First-principles data

Q: What does harmonic transition-state theory on rev-vdW-DF2 give for the reaction Ti(cyclo[CCHCHCHCH])(N(CH3)2)3* → Ti(N(CH3)2)3* + cyclo[CCHCHCHCH]* on Si/Ti-terminated C54-TiSi2(131) (axes a < b < c) (remark: this method missed its lab check on barriers; the barrier may be too low, as DFT didn't follow the whole path)?
A: The log10 of the backward rate constant in s⁻¹ (300 °C, per site at unit coverages) is -8.5.